Computed values

Task: estimate the r2SCAN shifted to the HSE06 gap result for CuVF6 (space group I4/mmm).
Answer: refractive index at 589 nm (E ⊥ c) 1.55 and real part of the refractive index for E ∥ c at 589 nm 1.60

Q: What does DFT (r2SCAN) give for RhPdGe₂ (space group Pmn2₁, orthorhombic)?
A: The unscreened Drude plasma frequency ħω_p is 3.74 eV, the minimum Drude plasma frequency over polarization directions is 2.98 eV, the first (lowest) plasmon energy is 18.72 eV, the solar energy absorption of an opaque layer is 48 %, the light transmittance τ_v of a 10 nm layer is 20 % and the width of the energy range where the principal components of Re ε differ in sign is 0.00 eV.

Q: What does r2SCAN+rVV10 give for VCl₅ (space group P1̄, triclinic)?
A: The Bader partial charge averaged over V sites is 1.97 e and the Bader partial charge averaged over Cl sites is -0.39 e.

Q: What does DFT (r2SCAN) give for Sr₂YGaS₅ (space group Cmc2₁, orthorhombic)?
A: The band gap pressure coefficient is -13.2 meV/GPa, the calculated derivative of the band gap with respect to ln V is 0.63 eV, the calculated direct band gap deformation potential ∂E_g,dir/∂ln V is 0.63 eV and the bulk modulus (K) is 47.9 GPa.